Computed values

An oxygen–gallium divacancy (Va_O–Va_Ga) in monoclinic GaInO4Zn (P2/m) (Ga and Zn ordered in rows, charge 0, spin 1/2, on the O site with 2 Ga and 2 Zn at a mean 1.99 Å, about C1 symmetry, nucleus: Zn with 4 O at 1.91 to 2.00 Å, 2.34 Å from the atom with the most spin) was studied in PBEsol on HSE06 geometries, where its eQV_zz/h (⁶⁷Zn) equals -13.8 MHz and its spin density integrated over the atom's Voronoi cell equals 0.041 electrons. Within ωB97M-V//ωB97X-D3(BJ), the gas-phase electron-impact dissociative ionization SnI2 + e⁻ → I⁺ + SnI + 2e⁻ (remark: not checked against measurements) is found to have a thermochemical threshold Eth(0 K) of 12.84 eV. Within binary-encounter-Bethe (BEB) theory on Hartree-Fock orbitals with an ωB97M-V threshold, gaseous PhCF3 (name: trifluoromethylbenzene) is found to have a maximum total ionisation cross section by electron impact of 15.4 Å². Within DFT (r2SCAN), a Ga atom (bonded to 4 O; 3.15 Å from the defect) at an O vacancy (charge 0; the missing O was bonded to 1 In and 3 Ga; nearest metals In at 1.8 Å, Ga at 1.9 Å, Ga at 2.3 Å, Ga at 2.3 Å and Ga at 3.2 Å) in amorphous InGaO_x (In/Ga = 1/2) (remark: such values missed their lab check; a learned potential made the glass) is found to have a gallium-71 quadrupolar coupling C_Q of 13.1 MHz and a η (EFG) of 0.62. Within DFT (PBEsol), tetragonal (P42/nmc) Hf0.5Zr0.5O2 doped with 9.38 at.% Ce (cation basis) (unstressed, disorder represented by a single Zr15Hf14Ce3O64 quasirandom cell) (remark: not checked against measurements) is found to have a theoretical band-gap energy (counting any defect levels) of 2.32 eV. the antipolar Pbca phase of ZrO2 with 6.25% Ge substitution on the cation sublattice (unstressed, disorder represented by a single Zr30Ge2O64 quasirandom cell) was studied in DFT (r2SCAN) (remark: not checked against measurements), where its energy difference from the polar Pca2_1 phase, E − E(Pca2_1) equals 21.9 meV per formula unit. Within optB88-vdW//rev-vdW-DF2, SiF3 adsorbed on Si-terminated Mo5Si3(110) (remark: the same calculation in rev-vdW-DF2 missed its lab check) is found to have an E_f [HF(g)/SiH4(g)/H2(g) reference] of -4.87 eV. Within RPBE on r2SCAN+rVV10 geometries, isolated Ru atom on defective free-standing ML 1T-HfS2 (one V_S, upper S sublayer) (remark: not checked against measurements; assumes that the spin changes freely) is found to have an Eb(top→bottom) through the sheet, referenced to the landing site of 1.60 eV and an energy barrier for penetration through the sheet from below, measured from the landing site of 2.08 eV. Within B3LYP-D4/C-PCM with 12 explicit outer waters, the aqueous [LaF3(OH)(H2O)3]⁻ ion (capped trigonal prismatic, singlet) is found to have an av. La–F bond distance of 2.418 angstrom, a mean La–O(hydroxo) distance of 2.491 angstrom, a mean La–O(water) bond distance of 2.707 angstrom, a count of donated hydrogen bonds to outer-sphere water of 6 and a nHB accepted from outer-shell waters of 11. Within HSE06 on r2SCAN+rVV10 geometries, zb-GaN:Ca,Zr with Ca on 8.33% and Zr on 8.33% of cation sites (unstressed, disorder represented by a single Ga40Ca4Zr4N48 quasirandom cell) (remark: not checked against measurements) is found to have a ΔEv relative to wurtzite (anion alignment) of 0.16 eV and a ΔEc relative to wurtzite (anion-aligned) of -0.12 eV. the aqueous half-reaction [MoOF5]⁻ + H⁺ + e⁻ ⇌ [MoF5(OH)]⁻ was studied in ωB97M-V/SMD//B3LYP-D4 with no outer waters (remark: this method missed its lab check; the method's mean absolute error on like measurements is 0.49 V), where its standard reduction potential vs. SHE equals 0.28 V. Within rev-vdW-DF2, the dissociation of cyclo[CH(SiI)CHCHCHCH]* into cyclo[CH(Si)CHCHCHCH]* and I* on Sc/Si-terminated ScSi(010) (c < a < b setting) (remark: not checked against measurements; the program warned about an electronic state) is found to have a ΔE of reaction with adsorbates at infinite separation of -1.72 eV. Within harmonic transition-state theory on RPBE//rev-vdW-DF2, CF3C(O)2CC(CF3)O* dissociation into CC(CF3)O* and CF3C(O)O* on Rh(211) is found to have a lg(k_fwd/s⁻¹) at 200 °C of 11.0, a lg(k_fwd/s⁻¹) at 300 °C of 11.4, a lg(k_fwd/s⁻¹) at 400 °C of 11.8 and a log10 of the site-normalized backward rate constant in s⁻¹ at unit coverages, 300 °C of -13.3. A Cl atom (in Cl5Si2; bonded to Si, and to Cu of the surface) of reacted Si2Cl6 (split into Cl5Si2 (on Cu) and Cl (on Cu)) on clean Cu(111) (at a coverage of 1.14/nm²) was studied in r2SCAN ΔSCF on r2SCAN+rVV10 geometries (remark: its lab check passed, but had no case like this; other products may be lower), where its Cl 2p3/2 binding energy (referenced to the Fermi level, calibrated to one measured line) equals 199.68 eV. Within LAK on r2SCAN geometries, a Zn atom (bonded to 5 O; 2.52 Å from the defect) at interstitial H (charge +1; as a hydroxyl; nearest metals Ga at 2.4 Å, Zn at 2.5 Å, Zn at 2.8 Å, Zn at 2.9 Å and Zn at 2.9 Å) in amorphous indium gallium zinc oxide with an atomic ratio of In:Ga:Zn = 1:3:2 (remark: such values missed their lab check; a learned potential made the glass) is found to have a ⁶⁷Zn quadrupole coupling constant (C_Q) of -5.3 MHz. Within HSE06 (partly with r2SCAN force constants) + T-matrix and Boltzmann transport, a Ga dopant on a Ge site in argutite (GeO2) (-1 charge state, 1 × 10²⁰ defects per cm³, excluding phonon scattering by free carriers) (remark: the same calculation in r2SCAN missed its lab check on dopants that give free carriers; the defect's scattering is probably a little low) is found to have an average phonon-defect relaxation rate 1/τ at 1.5 THz, force-constant change only of 0.026 ns⁻¹, an average phonon-defect relaxation rate 1/τ at 2 THz, force-constant change only of 0.084 ns⁻¹, an average phonon-defect relaxation rate 1/τ at 3 THz, force-constant change only of 0.62 ns⁻¹, an average phonon-defect relaxation rate 1/τ at 4 THz, force-constant change only of 5.8 ns⁻¹, an average phonon-defect relaxation rate 1/τ at 6 THz, force-constant change only of 21 ns⁻¹ and an average phonon-defect relaxation rate 1/τ at 8 THz, force-constant change only of 25 ns⁻¹.